AlCNNb (space group C2/m) / PBEsol / E<sub>f</sub>: -0.7 eV atom⁻¹
LiSb3O4Cl2 (space group Amm2) / r2SCAN / E<sub>f</sub>: -1.5 eV atom⁻¹